## θ-CuAl2 (101)[010] STGB containing Ni substituted for Al, boundary loaded with 1.08 solute atoms per nm²
r²SCAN results
remark: not checked against measurements; a lower structure of the clean boundary exists
most-stable-site segregation energy, bulk CuAl2 same-site reference, negative when bound: -0.85 eV